DFT results

r2SCAN+rVV10 predicts that brookite TiO2(010) (Pbca, free-standing slab, 6 cation layers) (indexed on a 9.2 × 5.4 × 5.1 Å cell, with 2 HF taken up on each face per 47 Å² cell) (remark: not checked against measurements) has a γ_surf (mean of both faces, relative to the crystal and free HF at 0 K) of 0.16 J m-2 and a reaction energy per HF taken up by the bare film (negative if exothermic) of -1.648 eV.
PBEsol ΔSCF on r2SCAN geometries predicts that the (F_O + F_O) complex in alpha-quartz GeO2 (charge 0, atom: F with 1 Ge at 1.77 Å, part of the defect) (remark: such values missed their lab check, which had only other elements) has a ΔE_B(F 1s) relative to F_O (q = +1) of -2.04 eV.
r2SCAN gives interstitial H near the interfaces of Hf0.5Zr0.5O2 over SiO2 on Si(001) (2.3 Å into the amorphous Hf0.5Zr0.5O2 from interface 2, the first interface of SiO2 with Hf0.5Zr0.5O2, bonded to 1 O at charge +1, bonded to 2 Hf at charge -1, Fermi level at the VBM of Si, against H2 molecules) (remark: one site in one model; includes a wider rearrangement of the stack; the H stays a proton, with its electrons on the stack's own atoms; not checked against measurements) a formation energy (q = 0) of 0.73 eV.
r2SCAN predicts that a Ga atom (bonded to 4 O; 2.27 Å from the defect) at interstitial H (charge -1; as a hydroxyl; nearest metals Ga at 2.3 Å, Zn at 2.4 Å, In at 3.0 Å, Ga at 3.1 Å and In at 3.1 Å) in amorphous 1:1:2 indium-gallium-zinc oxide (remark: not checked against measurements; a learned potential made the glass; it may ionize in a larger cell; metals trap two of the electrons, and in HSE06 such forms are almost never as stable as charge +1; without the cell's charged background, about 0.2 eV higher per unit of positive charge; with the core hole its sign may differ) has an initial-state Ga 1s core-level binding energy shift relative to the Ga average in the defect-free film of 0.10 eV and an initial-state chemical shift of the Ga 1s XPS binding energy from the same atom's defect-free value of 0.15 eV.
r2SCAN+rVV10 predicts that the etch step (*N)SiF3 + HF(g) + HF(g) → *NH + HF(g) + SiF4(g) (HF breaking the last Si-N back bond, with a second HF as the proton's relay; once the site has reacted with 2 HF; the site also has a dative bond) on β-Si3N4(0001) with 6.0 NH2 and 6.0 NH per nm² (1.50 nm² cell) (remark: a proton is already shared or passed in the adsorbed state; other bonds change too; the reference surface relaxed to a lower form) has a ZPE correction to the coadsorption energy of the two reactant molecules before reaction of 0.17 eV.
PBEsol predicts that a lone Ni ad-atom on Ir(100) (remark: the same calculation in r2SCAN+rVV10 missed its lab check on metal adatoms; functionals disagree on its spin) has an energy change on adsorbing an isolated atom on the surface (negative if bound) of -5.447 eV.
HSE06 on r2SCAN geometries gives an In atom (bonded to 6 O; 3.55 Å from the defect) at interstitial H (charge -1; as a hydroxyl; nearest metals Zn at 2.5 Å, Zn at 2.5 Å, Ga at 2.6 Å, Ga at 2.6 Å and Ga at 2.9 Å) in amorphous In-Ga-Zn oxide (In:Ga:Zn = 1:2:1) (remark: such values missed their lab check, which had only other elements; a learned potential made the glass; metals trap two of the electrons, and in HSE06 such forms are almost never as stable as charge +1; includes a lasting rearrangement of the glass) a C_Q (e²qQ/h) of ¹¹⁵In of -132 MHz.
HSE06 (partly with r2SCAN force constants) + T-matrix and Boltzmann transport gives a Pb_In center in zinc-blende AsIn in F-43m (charge +1, no free-carrier scattering, 1e20 defects/cm³) (remark: the same calculation in r2SCAN missed its lab check on dopants that give free carriers; the defect's scattering is probably a little low) a κ_ph at 300 K for a 20 nm phonon-boundary scattering length of 3.01 W/m-K, a κ_ph at 300 K for a 100 nm phonon-boundary scattering length of 6.31 W/m-K and a κ_ph at 300 K for a 1000 nm phonon-boundary scattering length of 12.3 W/m-K.
HSE06 gives a Si dangling bond (backed by three Si, a centre of the Pb family) with added NH2 near the interface of Si4O5N2/Si(001) (0.9 Å into the Si from interface 1) (remark: one site in one model; the site was built around H, so may be tight; a lower structure may be missing; not checked against measurements) a binding energy with respect to a gas-phase NH2 radical, positive when bound, with charge q = 0 before and after of 2.42 eV, a NH2 removal energy to a free NH2 radical with E_F at the silicon valence-band maximum of 2.42 eV, a NH2 binding energy vs. the free radical, positive when bound, E_F at Si mid-gap of 2.42 eV and a binding energy (positive if bound) relative to a free NH2 radical, Fermi level at the CBM of Si of 2.38 eV.
LAK ΔSCF on r2SCAN geometries predicts that a Ga atom (neighbours O at 1.85, 1.88 and 1.89 Å; H at 1.64 Å; nearest metal Zn at 3.03 Å; 1.64 Å from the defect) at an O vacancy holding one H (charge +1; as H on metal; the missing O was bonded to 1 Ga and 3 Zn; nearest metals Ga at 1.8 Å, Zn at 2.1 Å, Zn at 2.4 Å, Zn at 2.5 Å and In at 3.2 Å) in amorphous 3:2:1 indium-gallium-zinc oxide (remark: not checked against measurements; a learned potential made the glass; without the cell's charged background, about 0.2 eV higher per unit of positive charge) has a Ga 2p core-level shift (CLS) from the mean Ga binding energy in the pristine film of 0.09 eV.
RPBE//r2SCAN+rVV10 gives a neutral In atom on Si's site in Si(001)-(2×1):H (2.36 nm² cell) (remark: r2SCAN+rVV10 missed its lab check) an E_seg(9→6), negative if favourable of -0.05 eV and a segregation energy from the ninth atomic layer to the top atomic layer, with that site's H gone to the gas as ½ H2 (negative if favourable) of -0.78 eV.
HSE06 predicts that the (O_N + Si_Al) complex in wurtzite AlN (charge -1, spin 1/2, about Cs symmetry, nucleus: Al with 4 N at 1.88 to 1.90 Å, 3.26 Å from the atom with the most spin, mean of 2 alike) (remark: the isotropic part lacks core polarization) has an a_iso(²⁷Al) of 24.1 MHz and a ²⁷Al dipolar hyperfine coupling b (A_∥ = a_iso + 2b) of 1.69 MHz.
rev-vdW-DF2 gives the reaction Si3H8* → SiH3SiH2* + SiH3* on Ni-terminated δ-Ni2Si(100) (axes b < a < c) precovered with 2.9 PF3 per nm² (1.05 nm² cell) (remark: this method missed its lab check on clean surfaces' barriers; the layer rearranges into a higher form than its reference, and a lower one may exist; an adsorbate has partly split; it may split as it lands; the barrier may be too low, as DFT didn't follow the whole path) a barrier height from the adsorbed reactant to the transition state of 0.34 eV.
r2SCAN with semicore states gives an O atom (bonded to 3 Ga at 1.86 to 1.91 Å) (the lower in coupling of 2 such) in amorphous In-Ga oxide (In:Ga = 1:5) (defect-free, quenched sample 8) (remark: such values missed their lab check; a learned potential made the glass) an oxygen-17 quadrupolar coupling C_Q of 5.15 MHz.
r2SCAN+rVV10 predicts that the band of the antisymmetric Hf-O stretch of O bonded to two Al and Hf (mixed with the skeletal bend at Al bonded to six O; one mode per cell) at the reacting site before the step O-H* + (O)2HfCl2* → (O)3HfCl* + HCl (earlier: HfCl4 binds at O-H and loses Cl as HCl, then the grafted group loses Cl as HCl to another O-H) on hydroxyl-covered (0001) face of alpha-Al2O3 with 15.3 bridged OH groups/nm² (1.4 nm² cell) has an avg. bond length (stretching bonds) of 1.921 Å and a longitudinal Cartesian force constant between the bonded atoms of 21.8 eV/Å².
r2SCAN ΔSCF on r2SCAN+rVV10 geometries predicts that a C atom (in CH3; bonded to 3 H, and to Si of the surface) of reacted AlMe2(OiPr) (split into C4H10AlClO (with Cl from the slab, with no bond to the surface) and CH3 (on Si)) on Cl-terminated Si(100)-(2×1) (one Cl per dimer atom) (coverage 0.85 per nm²) (remark: not checked against measurements; other products may be lower) has a C 1s core-level shift with respect to C bound to 3 H and Al in gaseous dimethylaluminum isopropoxide of -0.25 eV.